First-principles data

Formula & Space group & System & Method & Remark & Result \\
\hline
CaMn4Si5O15 & P-1 & (01-1) surface, ending in half a plane of O over Mn (out of MnO), O (out of MnO), half a plane of O and Si & r2SCAN+U & - & site-projected magnetic moment of the outermost Mn atoms 4.03 Bohr magnetons \\
NiPS$_{3}$(011) & C2/m, no. 12 & S-terminated, with S, NiP and S beneath & r2SCAN+rVV10 & - & site-projected magnetic moment of the outermost Ni atoms 0.08 Bohr magnetons \\
Co$_{3}$InN(110) & Pm$\bar{3}$m, no. 221 & terminated by half a layer of Co, with CoInN beneath & r²SCAN & - & site-projected magnetic moment of the outermost Co atoms 1.66 Bohr magnetons \\
GdInZn(10$\bar{1}$2) & P6$_{3}$/mmc, no. 194 & ZnIn-terminated, with 2 Gd beneath & r²SCAN & - & site-projected magnetic moment of the outermost Gd atoms 7.21 Bohr magnetons \\
AlCoDy$_{3}$S$_{7}$(10$\bar{1}$0) & P6$_{3}$, no. 173 & S-terminated, with S and Dy beneath & r²SCAN & 4f moments left out & site-projected magnetic moment of the outermost Co atoms 2.41 Bohr magnetons \\
Na$_6$CoS$_4$ (10-10) surface & P6$_3$mc & Na termination above 2 Na & r²SCAN & - & site-projected magnetic moment of the outermost Co atoms 2.36 Bohr magnetons \\
cubic TbNi4Au(110) & F-43m, cubic & terminated by a half-occupied layer of Ni, with TbNi2Au beneath & r²SCAN & 4f moments left out & site-projected magnetic moment of the outermost Ni atoms 0.63 Bohr magnetons \\
FeO$_{6}$PtSb(0001) & P$\bar{3}$1c, no. 163 & terminated by half a layer of Fe, with 3 O beneath & r2SCAN+U & - & site-projected magnetic moment of the outermost Fe atoms 3.84 Bohr magnetons \\